Computed values

SiMe3Cl adsorbed on bare Rh(111), coverage 1.01 per nm², intact
functional: r2SCAN+rVV10
remark: at best metastable, as a reacted form is lower in r2SCAN+rVV10
shortest Cl(adsorbate)-Rh(surface) bond length: 2.49 angstrom
largest Δd(Si-Cl) on adsorption: 0.057 angstrom